First-principles data

LDA run on Y2GeI2 in No. 166, sheet, 1-layer finished: E_vac − E_VBM = 4.73 eV
PET-MAD-S 1.6 (machine-learned potential) run on TaMoS2Se2 in No. 187, Cl-on-S substitution (Cl_{S}), on 1 of 8 sublattice sites (remark: doubtful: it includes the strain energy of another functional's geometry) finished: energy of substitution = -0.50 eV
r²SCAN run on intermetallic ScAl in No. 166, Cd-on-Al substitution (Cd_{Al}), +4.5% biaxial strain in the (111) plane, 1/16 doping finished: energy of substitution = 0.14 eV
SevenNet-0 (machine-learned potential) run on CaZrSb2 in R-3m finished: atomic volume = 28.6 Å3/atom
PBEsol run on ordered TiSi0.5Ge0.5(1 0 0) in No. 12, d_slab = 6.5 Å finished: density of states within about 0.2 eV of the Fermi energy = 0.688 states/eV per atom
PBE run on In2GaAlN4 in Pm, neutral H interstitial, 32-atom cell finished: maximum host-atom displacement Δr_max = 0.217 Å
r²SCAN run on Sn2PtSSe5 in No. 156, I-on-S substitution (I_{S}), on 1 of 4 sublattice sites (remark: doubtful: it includes the strain energy of another functional's geometry) finished: energy of substitution = 0.54 eV
HSE06@PBE run on CdS, (11-20) film, about 8 Å thick, with Se for the outermost S finished: conduction band minimum below the vacuum level = 4.03 eV